DFT results

According to GGA-PBEsol, InNbO4 (I-4m2) has a volumetric mass density of 5.410 g/cm^3, an average nearest-neighbor distance of 2.003 angstrom, a lattice parameter along the a axis of 3.873 angstrom, a lattice parameter c of 11.12 angstrom and an average In-site bond length (6 nearest neighbors) of 2.196 angstrom.

At the LDA level, Ta6AgAl (Pm-3) (-0.75% biaxial strain in the (001) plane) shows a volumetric mass density of 15.24 g/cm^3, an average nearest-neighbor distance of 2.614 angstrom, a minimum distance from Al to its nearest neighbors of 2.840 angstrom, a longest Al–neighbour distance in the first coordination sphere of 2.866 angstrom and an ε⊥ (normal to the (001) plane) of 0.543 %.

At the r²SCAN level, tetragonal lead bismuth scandium telluride (PbBiScTe₄) (I4̄m2) shows a volumetric mass density of 6.619 g/cm^3, an average nearest-neighbor distance of 3.018 angstrom, a lattice parameter along the a axis of 6.230 angstrom, a lattice parameter c of 12.56 angstrom and an average Sc-site bond length (2 nearest neighbors) of 2.916 angstrom.

According to GGA-PBE, tetragonal Bi₂GeS₂Te₂ (I4̄m2) has a volumetric mass density of 6.716 g/cm^3, an average nearest-neighbor distance of 2.858 angstrom, a lattice parameter along the a axis of 6.007 angstrom, a lattice parameter c of 11.10 angstrom and an average Ge-site bond length (6 nearest neighbors) of 2.918 angstrom.